Computed values

HF-promoted aqueous Si–Cl hydrolysis in SiH2(SiH3)–Cl (a model cluster for Si after halogen etching), 3 extra explicit H2O, [etchant] = 1 M, associative pathway; DLPNO-CCSD(T)/CBS//B3LYP-D4 plus ωB97M-V/SMD solvation (remark: this method missed its lab check; no saddle was found, so a constrained structure stands in for it); Gibbs energy of the first transition state relative to the separated reactants (Si-O forms, 25 °C): 34.6 kJ/mol
amorphous InGaZnO_x (In/Ga/Zn molar ratio 1/1/4), O atom (bonded to 1 Ga and 3 Zn; 3.43 Å from the defect) at an O vacancy (charge 0; the missing O was bonded to 1 In, 1 Ga and 2 Zn; nearest metals Ga at 1.6 Å, Zn at 1.7 Å, In at 2.4 Å, Zn at 2.6 Å and Zn at 3.3 Å); r2SCAN meta-GGA (remark: such values missed their lab check; a learned potential made the glass); quadrupole coupling C_Q of ¹⁷O: 2.52 MHz; field-gradient asymmetry η: 0.54
fcc Rh(111)/MnP-type PtSi(010) interface, from bottom to top, interface supercell of 16:3 surface cells, strain no more than 2.2%, close-packed rows 8° off those of the crystal before; r2SCAN meta-GGA (remark: this method missed its lab check; an idealized interface; it has moments that may be an artifact); work of adhesion (between the lower Rh and the upper PtSi): 3.57 J/m²
amorphous In2O3, In atom (neighbours O at 2.12, 2.14, 2.15, 2.18 and 2.18 Å; nearest metal In at 3.18 Å; 2.69 Å from the defect) at interstitial H (charge +1; as a hydroxyl; nearest metals In at 2.7 Å, In at 2.7 Å, In at 2.8 Å, In at 3.1 Å and In at 3.3 Å); HSE06 ΔSCF on r²SCAN geometries (remark: not checked against measurements; a learned potential made the glass; includes a lasting rearrangement of the glass; without the cell's charged background, about 0.2 eV higher per unit of positive charge); core-level In 3d binding-energy shift (relative to its element's mean in the defect-free film): 0.64 eV
Si impurity in a Σ13 [001](510) symmetric tilt boundary of BCC Mo, interstitial dopant, areal concentration 3.95×10¹⁸ m⁻²; r²SCAN + Landauer transport (remark: this method missed its lab check on pure metals' clean boundaries; may not be converged); specific resistance added to the clean boundary's: 0.295 fΩ m²; specific resistance: 0.883 fΩ m²; mean electron reflection probability: 52.2 %; Landauer conductance per area: 0.5911 ×10¹⁵ S/m²
clean ruthenium (0001) surface, reaction [C7H5O]* + Ru(tmm)(CO)3 → [C7H5O]Ru(tmm)(CO)2* + CO (Ru(tmm)(CO)3 = tricarbonyl(trimethylenemethane)ruthenium) at a full inhibitor layer of benzaldehyde (bound by benzaldehyde → C7H5O* + ½ H2; 2.5 per nm²), A = 1.57 nm² per cell; rev-vdW-DF2//r²SCAN+rVV10 (remark: not checked against measurements); reaction energy (from the separated reactants to the adsorbed products): 0.69 eV; reaction energy (from the separated reactants to the separated products): 0.86 eV
clean tungsten (110) surface, reaction Hf(NMe2)4 → C8H23HfN4* + H* (by C-H scission; Hf(NMe2)4 = tetrakis(dimethylamido)hafnium) at a full inhibitor layer of hexamethyldisilazane (bound by SiMe3(NHSiMe3) → Si2C6H18N* + ½ H2; 2.0 per nm²), less one molecule per cell,, A = 1.48 nm² per cell; r²SCAN+rVV10 (remark: not checked against measurements; other bonds change too); transition-state energy (relative to the separated reactants): -1.29 eV; shift of the transition-state energy by the inhibitor (inhibited less uninhibited surface, each at its best site): 2.33 eV; reaction energy (from the separated reactants to the adsorbed products): -2.54 eV
Al(C2H5)2F(ads) → Al(C2H5)2(ads) + F(ads) on Al-terminated Al3Ta(110); harmonic transition-state theory on r²SCAN+rVV10//rev-vdW-DF2 (remark: the same calculation in rev-vdW-DF2 missed its lab check on barriers); log10 of the forward rate constant in s⁻¹ (200 °C): 4.8; log10 of the forward rate constant in s⁻¹ (300 °C): 6.2; log10 of the forward rate constant in s⁻¹ (400 °C): 7.2; log10 of the backward rate constant in s⁻¹ (300 °C, per site at unit coverages): 12.2; log10 of the reaction probability per collision from the gas (300 °C): 0.0
elementary step Al(C2H5)3* + * → Al(C2H5)2* + C2H5* on Al-terminated RuAl(100); optB88-vdW//rev-vdW-DF2 (remark: the same calculation in rev-vdW-DF2 missed its lab check); activation barrier from the adsorbed reactant: 0.74 eV; energy of the transition state relative to the gas-phase reactant: -0.95 eV
molybdenite (MoS2) (space group P63/mmc), F_S-O_S pair, 2H polytype, at the measured lattice, charge +1, atom: O with 3 Mo at 2.04 Å and 1 F at 2.38 Å, part of the defect; r2SCAN meta-GGA; Bader charge of O (ground state): -1.04 e
gas-phase dissociative ionization e⁻ + (CF3)2C=CH2 → CF3CCH2 + CF3⁺ + 2 e⁻, parent molecule: hexafluoroisobutene; PBE0-D3(BJ)//ωB97X-D3(BJ); thermochemical threshold energy at 0 K: 13.41 eV
gas-phase reaction Sn(allyl)Cl3 → SnCl3 + allyl; PBE0-D3(BJ) (remark: not checked against measurements); bond dissociation enthalpy at 298 K: 204.7 kJ/mol; reaction entropy at 298 K and 1 bar: 163 J/(mol K)